{"formula": "Mo3Re2Os2C4", "sg": "R3m", "xc": "r2SCAN", "formation energy [eV/atom]": -0.08}
{"formula": "HfCu2As2", "sg": "P-3m1", "case": "(01-12) surface", "xc": "r2SCAN+rVV10", "surface energy [J/m2]": 0.87}
{"formula": "Hf2Ga3Bi", "sg": "Cmcm", "xc": "r2SCAN", "formation energy [eV/atom]": -0.40}
{"formula": "Pt2AuGa", "sg": "P2/m", "xc": "r2SCAN", "density [g/cm³]": 17.51, "energy above competing phases [meV/atom]": 70, "cohesive energy [eV/atom]": 4.77, "states at Fermi level [per eV per atom]": 0.25}
{"formula": "CH3SH on a Ge–Ge dimer of Si(100) at +1% strain", "xc": "PySCF (PBE-D3)", "binding energy of the intact molecule [eV]": 0.934, "barrier to moving the hydrogen [eV]": 0.112, "binding energy of the split molecule [eV]": 2.13, "energy released on splitting [eV]": 1.19}
{"formula": "CsNaS", "sg": "P4/nmm", "xc": "r2SCAN+rVV10", "net magnetic moment [μB/atom]": 0.00}
{"formula": "cobalt monoboride", "sg": "Cmcm", "case": "(010) surface", "xc": "PET-MAD, on a structure that it relaxed and DFT didn't", "adsorption energy of Cl by a learned potential, which relaxed the structure [eV]": -0.99, "adsorption energy of OH by a learned potential, which relaxed the structure [eV]": 0.10, "adsorption energy of Cl less that of OH by a learned potential, which relaxed the structure [eV]": -1.10}
{"formula": "MgHfN2", "sg": "R-3m", "case": "(10-14) surface", "xc": "r2SCAN", "adsorption energy of whole CH4 in r2SCAN [eV]": -0.11, "energy of CH4's fragments side by side in r2SCAN [eV]": 0.50}
{"formula": "Cu3Br2Cl", "sg": "Imm2", "case": "(010) surface", "xc": "RPBE", "remark": "relaxed again to a volume 13% larger than its try's", "adsorption energy of CO by RPBE [eV]": -0.02}
{"formula": "KCoO2", "sg": "P4/nmm", "xc": "r2SCAN+U", "formation energy [eV/atom]": -1.44}
{"formula": "GaAlN2", "sg": "R3m", "xc": "HSE06+D3", "formation energy [eV/atom]": -1.10}
{"formula": "Ba2Ru", "sg": "P-3m1", "xc": "PBE", "computed band gap [eV]": 0.00}
{"formula": "tritin tetraoxide", "sg": "P2_1/c", "xc": "r2SCAN+rVV10", "formation energy [eV/atom]": -1.65}
{"formula": "Ga2AsP region 0.7 µm thick with a doping level of 5 × 10¹⁵ cm⁻³", "xc": "golden-rule ionisation rates on PBE orbitals with energies matched to HSE06", "electrons' ionisation threshold [eV]": 3.38}
{"formula": "Si: silicon with 2 Cu and 1 H added, in charge state −1, structure 2db24b", "xc": "r2SCAN", "energy from the start [eV]": -0.34}
{"formula": "ReP2", "sg": "C2/m", "xc": "r2SCAN", "volume [Å³/atom]": 14.4}